CuRu, (11$\bar{2}$0)-oriented film, about 8 Å thick, with Mn for the outermost Ru / DFT (LDA) / N(E) within ~0.2 eV of E$_{F}$: 0.968 states/eV per atom / spin polarization near the Fermi level: 24.02 % / largest local spin magnetic moment μ$_{spin}$: 3.918 μB
Ni8Sb (space group I4/mmm), (101) surface, 12.9 Å film / DFT-PBEsol / calculated electronic band gap: 0.00 eV
AuRhO2 (space group P63/mmc) / r2SCAN+D3(BJ) / calculated electronic band gap: 0.72 eV
KBH4 (space group P42/nmc) / DFT-HSE06 / calculated electronic band gap: 7.42 eV
Zn$_{2}$SrCs$_{2}$Se$_{4}$(110) surface (space group C2/m), 12.2 Å film / DFT-PBEsol / ionisation energy: 5.01 eV
zinc-blende MgSe (space group F$\bar{4}$3m) / DFT-HSE06 / calculated widest gap in the density of states around E$_{F}$: 3.627 eV / calculated E$_{gap}$ (HOMO-LUMO): 3.627 eV; vs experiment: band gap = 4.05 eV (zinc blende, 300 K)
SnLa$_{2}$SrO$_{6}$ (space group P2$_{1}$/c) / DFT-PBEsol / electron band mass: 0.51 m_e
Rh$_{14}$FeCr (space group P4/mmm), neutral V$_{Rh}$ defect (site 2 of 5), 32-atom cell / r2SCAN+rVV10 (remark: doubtful) / net magnetic moment of the simulation cell (spin only): 8.46 μB